Ga₂O₃ (space group C2/m), β-Ga2O3 structure, b < c < a, β = 104°, (100)[011] shear, other stress components relaxed; PBEsol; true shear stress (at 21% shear strain) 15.9 GPa; true shear stress (at 22.8% shear strain) 16.5 GPa; true shear stress (at 23.2% shear strain) 16.4 GPa